Simulation summary

When the (001) facet of NbSn2 [I4/mmm, No. 139] (9.3 Å film) is calculated with r2SCAN, the average DOS within approximately ±0.2 eV of the Fermi level is 0.557 states/eV per atom.

We ran HSE06 on the (001) facet of NpS2 [P4/nmm, No. 129] (7.5 Å film) (remark: doubtful: it includes the strain energy of another functional's geometry) and found that its specific surface energy is 0.27 J/m².

When Cr at the Te position (CrTe) (site 5 of 5) in Ga7Te10 [R32, No. 155] (1 in 20) is calculated with PBEsol+DMFT, the largest screened d-shell local moment in the paramagnetic phase is 4.637 μ_B and the maximum short-time (τ = 0) d-shell moment is 4.681 μ_B.

When a neutral Si vacancy (next to 1 Mo, 5 Si and 4 W) in WMoGeSi3 [P4/mmm] (48-atom cell) is calculated with HSE06, the average DOS within approximately ±0.4 eV of the Fermi level is 0.209 states/eV per atom.

We ran PBEsol on the (010) surface of IrRhAl4 [C2/m] (5.4 Å film) and found that its workfunction is 4.76 eV.

When a neutral missing Al atom (VAl) (next to 5 Al, 1 Nb, 4 Ni and 4 Ru) in Nb2Ru3Ni3Al4 [P1, No. 1] (36-atom cell) is calculated with r2SCAN, the average DOS within approximately ±0.4 eV of the Fermi level is 0.487 states/eV per atom.

We ran r²SCAN+D3(BJ)-ATM on the (100) facet of orthorhombic lanthanum disulfide (8.0 Å film) and found that its specific surface energy is 0.75 J/m².

We ran MACE-MPA-0 (machine-learned potential) on Pt10NiPd [Cm] (remark: doubtful: the cells may differ in a second way, such as a distortion that only some of them made, so their differences needn't come from the stated change) and found that its excess enthalpy over a mechanical mixture of Amm2 Pt5Ni and Amm2 Pt5Pd is 16.09 meV per atom.

When Fe2Pt2Cu3Ni3 [Pm, No. 6] is calculated with MACE-MPA-0 (machine-learned potential), the V/N is 12.8 Å^3/atom.

When Na2CdSiSeS3 [Cm, No. 8] is calculated with HSE06, the average Se nearest-neighbor distance is 2.298 Å and the average S nearest-neighbor distance is 2.133 Å.

We ran PBEsol on a neutral missing Pd atom (VPd) in Sc3Pd2 [R-3, No. 148] (30-atom cell, Sc-rich) and found that its formation energy is 0.52 eV.

When the (100) facet of FePtPdNi [I-4m2, No. 119] (5.7 Å film) is calculated with BEEF-vdW, the theoretical E_gap is 0.00 eV.

We ran HSE06 on a neutral missing vanadium atom (Va_V) in V3Mo4 [R-3, No. 148] (28-atom cell) and found that its average DOS within approximately ±0.4 eV of the Fermi level is 0.641 states/eV per atom.

We ran SevenNet-0 (machine-learned potential) on MgYRh [Pnma, No. 62] and found that its V/N is 21.0 Å^3/atom.

We ran vdW-DF3-opt2 on the (11-20) surface of CaGeO3 [R-3] (10.3 Å film) and found that its electron affinity (EA) is 3.37 eV.

When the (001) facet of MgHfSb [P4/nmm, No. 129] (22.0 Å film) is calculated with PET-MAD-S 1.6 (machine-learned potential), the specific surface energy is 0.68 J/m².